Computed values

Compound; Case; Functional; Remark; Most stable defect charge state with the Fermi energy at the amorphous Al₂O₃ valence-band edge [e]; Stable defect charge for the Fermi level at the bottom of the conduction band of amorphous Al₂O₃ [e]
O vacancy near the amorphous Al₂O₃/amorphous SiO₂ interface; a-Al₂O₃ side, 1.2 Å from interface 2, site with 2 Al nearest neighbors; HSE06; "one site in one model; shallow levels aren't counted; includes a wider rearrangement of the stack; a lower structure may be missing"; 2; 0.00